CaRh₆SbAs₃ (space group P6̄m2) was studied in DFT-r2SCAN, where its interband ε2 (3 eV) equals 13 and its interband ε2 (5 eV) equals 7.5.